Task: estimate the G0W0 from r2SCAN (with r2SCAN's spin-orbit coupling added) result for InAlO₃ (space group R3̄, #148).
Answer: theoretical smallest direct gap from G0W0 with spin-orbit coupling 5.30 eV and theoretical difference between the direct and fundamental band gaps (G0W0+SOC) 0.21 eV

Q: What does G0W0 from r2SCAN (with r2SCAN's spin-orbit coupling added) give for Hg₃(BF₄)AsTe (space group P3m1, #156)?
A: The theoretical smallest direct gap from G0W0 with spin-orbit coupling is 3.76 eV and the theoretical difference between the direct and fundamental band gaps (G0W0+SOC) is 0.24 eV.

Q: What does G0W0 from r2SCAN give for MgAl₂O₄ spinel?
A: The theoretical smallest direct gap from G0W0 with spin-orbit coupling is 8.77 eV and the theoretical difference between the direct and fundamental band gaps (G0W0+SOC) is 0.00 eV.

Q: What does G0W0 from r2SCAN (with r2SCAN's spin-orbit coupling added) give for Zn₄Be₃H₄Te₅ (space group P4̄, #81)?
A: The theoretical smallest direct gap from G0W0 with spin-orbit coupling is 3.20 eV and the theoretical difference between the direct and fundamental band gaps (G0W0+SOC) is 0.00 eV.

Task: estimate the G0W0 from r2SCAN (with r2SCAN's spin-orbit coupling added) result for Ca4Ta2O9 (space group P-3c1).
Answer: theoretical smallest direct gap from G0W0 with spin-orbit coupling 6.99 eV and theoretical difference between the direct and fundamental band gaps (G0W0+SOC) 0.00 eV

Task: estimate the G0W0 from r2SCAN (with r2SCAN's spin-orbit coupling added) result for HgRh₂S₄ (space group Fd3̄m, #227).
Answer: theoretical smallest direct gap from G0W0 with spin-orbit coupling 1.35 eV and theoretical difference between the direct and fundamental band gaps (G0W0+SOC) 0.04 eV

Task: estimate the G0W0 from r2SCAN (with r2SCAN's spin-orbit coupling added) result for ZnAl₄As₂Se₄ (space group C222, #21).
Answer: theoretical smallest direct gap from G0W0 with spin-orbit coupling 3.04 eV and theoretical difference between the direct and fundamental band gaps (G0W0+SOC) 0.00 eV

Q: What does G0W0 from r2SCAN (with r2SCAN's spin-orbit coupling added) give for Na₃BiO₃ (space group I4̄3m, #217)?
A: The theoretical smallest direct gap from G0W0 with spin-orbit coupling is 4.92 eV and the theoretical difference between the direct and fundamental band gaps (G0W0+SOC) is 0.06 eV.

Q: What does G0W0 from r2SCAN (with r2SCAN's spin-orbit coupling added) give for Li₃MgTaO₅ (space group P1̄, #2)?
A: The theoretical smallest direct gap from G0W0 with spin-orbit coupling is 6.96 eV and the theoretical difference between the direct and fundamental band gaps (G0W0+SOC) is 0.10 eV.

Q: What does G0W0 from r2SCAN (with r2SCAN's spin-orbit coupling added) give for Li₈TlBi₂InO₁₂ (space group P2, #3)?
A: The theoretical smallest direct gap from G0W0 with spin-orbit coupling is 2.18 eV and the theoretical difference between the direct and fundamental band gaps (G0W0+SOC) is 0.00 eV.

Q: What does G0W0 from r2SCAN give for β-Ca2SiO4 (space group P21/c)?
A: The theoretical smallest direct gap from G0W0 with spin-orbit coupling is 7.86 eV and the theoretical difference between the direct and fundamental band gaps (G0W0+SOC) is 0.00 eV.

Q: What does G0W0 from r2SCAN (with r2SCAN's spin-orbit coupling added) give for KRhSe2 (space group R-3m)?
A: The theoretical smallest direct gap from G0W0 with spin-orbit coupling is 1.58 eV and the theoretical difference between the direct and fundamental band gaps (G0W0+SOC) is 0.16 eV.

Task: estimate the G0W0 from r2SCAN result for AlSiCN (space group P3m1, #156).
Answer: theoretical smallest direct gap from G0W0 with spin-orbit coupling 5.83 eV and theoretical difference between the direct and fundamental band gaps (G0W0+SOC) 0.91 eV

Task: estimate the G0W0 from r2SCAN (with r2SCAN's spin-orbit coupling added) result for LiZnTaO₄ (space group Imma, #74).
Answer: theoretical smallest direct gap from G0W0 with spin-orbit coupling 4.49 eV and theoretical difference between the direct and fundamental band gaps (G0W0+SOC) 0.21 eV

Q: What does G0W0 from r2SCAN (with r2SCAN's spin-orbit coupling added) give for Li₃Ga₃As₄O₁₂ (space group I4̄3d, #220)?
A: The theoretical smallest direct gap from G0W0 with spin-orbit coupling is 6.89 eV and the theoretical difference between the direct and fundamental band gaps (G0W0+SOC) is 0.03 eV.

Task: estimate the G0W0 from r2SCAN (with r2SCAN's spin-orbit coupling added) result for ZnIn2Se4 (space group I-4).
Answer: theoretical smallest direct gap from G0W0 with spin-orbit coupling 2.09 eV and theoretical difference between the direct and fundamental band gaps (G0W0+SOC) 0.00 eV

Q: What does G0W0 from r2SCAN (with r2SCAN's spin-orbit coupling added) give for Ba₃HgTe₃ (space group P4/nmm, #129)?
A: The theoretical smallest direct gap from G0W0 with spin-orbit coupling is 2.12 eV and the theoretical difference between the direct and fundamental band gaps (G0W0+SOC) is 0.32 eV.

Task: estimate the G0W0 from r2SCAN (with r2SCAN's spin-orbit coupling added) result for As2S5 (space group Fdd2).
Answer: theoretical smallest direct gap from G0W0 with spin-orbit coupling 3.58 eV and theoretical difference between the direct and fundamental band gaps (G0W0+SOC) 0.12 eV

Q: What does G0W0 from r2SCAN (with r2SCAN's spin-orbit coupling added) give for Al₂SbAsO₈ (space group P2, #3)?
A: The theoretical smallest direct gap from G0W0 with spin-orbit coupling is 5.32 eV and the theoretical difference between the direct and fundamental band gaps (G0W0+SOC) is 0.00 eV.

Q: What does G0W0 from r2SCAN (with r2SCAN's spin-orbit coupling added) give for RbAlO2 (space group I-42d)?
A: The theoretical smallest direct gap from G0W0 with spin-orbit coupling is 7.08 eV and the theoretical difference between the direct and fundamental band gaps (G0W0+SOC) is 0.00 eV.

Task: estimate the G0W0 from r2SCAN (with r2SCAN's spin-orbit coupling added) result for ilmenite-type ZnSnO₃.
Answer: theoretical smallest direct gap from G0W0 with spin-orbit coupling 3.84 eV and theoretical difference between the direct and fundamental band gaps (G0W0+SOC) 0.10 eV

Q: What does G0W0 from r2SCAN (with r2SCAN's spin-orbit coupling added) give for Al2Ge5O13 (space group P-1)?
A: The theoretical smallest direct gap from G0W0 with spin-orbit coupling is 5.37 eV and the theoretical difference between the direct and fundamental band gaps (G0W0+SOC) is 0.00 eV.

Q: What does G0W0 from r2SCAN (with r2SCAN's spin-orbit coupling added) give for KBa(NH)(NH₂) (space group P2₁/m, #11)?
A: The theoretical smallest direct gap from G0W0 with spin-orbit coupling is 2.93 eV and the theoretical difference between the direct and fundamental band gaps (G0W0+SOC) is 0.00 eV.

Task: estimate the G0W0 from r2SCAN (with r2SCAN's spin-orbit coupling added) result for Na₂SnO₃ (space group C2/c, #15).
Answer: theoretical smallest direct gap from G0W0 with spin-orbit coupling 5.34 eV and theoretical difference between the direct and fundamental band gaps (G0W0+SOC) 0.07 eV

Task: estimate the G0W0 from r2SCAN (with r2SCAN's spin-orbit coupling added) result for BiInTeO₆ (space group P312, #149).
Answer: theoretical smallest direct gap from G0W0 with spin-orbit coupling 3.32 eV and theoretical difference between the direct and fundamental band gaps (G0W0+SOC) 0.02 eV

Q: What does G0W0 from r2SCAN (with r2SCAN's spin-orbit coupling added) give for ZrW₂O₈ (space group C2, #5)?
A: The theoretical smallest direct gap from G0W0 with spin-orbit coupling is 4.29 eV and the theoretical difference between the direct and fundamental band gaps (G0W0+SOC) is 1.19 eV.

Task: estimate the G0W0 from r2SCAN (with r2SCAN's spin-orbit coupling added) result for pyrochlore Lu₂Ge₂O₇.
Answer: theoretical smallest direct gap from G0W0 with spin-orbit coupling 6.00 eV and theoretical difference between the direct and fundamental band gaps (G0W0+SOC) 0.16 eV

Task: estimate the G0W0 from r2SCAN (with r2SCAN's spin-orbit coupling added) result for BiSbO₃ (space group Pnma, #62).
Answer: theoretical smallest direct gap from G0W0 with spin-orbit coupling 3.65 eV and theoretical difference between the direct and fundamental band gaps (G0W0+SOC) 0.00 eV

Q: What does G0W0 from r2SCAN (with r2SCAN's spin-orbit coupling added) give for Na₂PdBr₂Cl₂ (space group Cmce, #64)?
A: The theoretical smallest direct gap from G0W0 with spin-orbit coupling is 2.11 eV and the theoretical difference between the direct and fundamental band gaps (G0W0+SOC) is 0.04 eV.

Task: estimate the G0W0 from r2SCAN (with r2SCAN's spin-orbit coupling added) result for Sc₂SeS₂ (space group Immm, #71).
Answer: theoretical smallest direct gap from G0W0 with spin-orbit coupling 3.03 eV and theoretical difference between the direct and fundamental band gaps (G0W0+SOC) 0.49 eV

Q: What does G0W0 from r2SCAN (with r2SCAN's spin-orbit coupling added) give for NaAlTe₂ (space group R3, #146)?
A: The theoretical smallest direct gap from G0W0 with spin-orbit coupling is 3.54 eV and the theoretical difference between the direct and fundamental band gaps (G0W0+SOC) is 0.00 eV.

Task: estimate the G0W0 from r2SCAN (with r2SCAN's spin-orbit coupling added) result for Zn₄GaAlAs₂Se₄ (space group C2, #5).
Answer: theoretical smallest direct gap from G0W0 with spin-orbit coupling 2.38 eV and theoretical difference between the direct and fundamental band gaps (G0W0+SOC) 0.00 eV